- CaAgPdF6 (space group C2/c): DFT (r2SCAN) electron m* at 15° relative to [101] 3.5 m_0, electron effective mass along b 7.0 m_0, electron m* at 11° relative to [10−1] 26 m_0
- YRb2P2S7 (space group No. 5): r2SCAN+rVV10 electron effective mass along b 0.50 m_0, me* (3° from [001]) 1.9 m_0, effective mass of conduction electrons along a direction inclined 3° to the reciprocal lattice vector a* 4.7 m_0
- PdTe2O5 (space group No. 15): r2SCAN+rVV10 electron effective mass along b 1.3 m_0, electron effective mass me* along the c direction 2.9 m_0
- Zn4NaP3 (space group No. 166): DFT (r2SCAN) electron effective mass in the ab plane 0.26 m_0, electron effective mass me* along the c direction 0.45 m_0